First-principles data

HISS gives GaP3N6 (#122) a calculated Eg (HISS) of 5.15 eV and a calculated HISS minimum direct gap minus fundamental gap of 0.09 eV.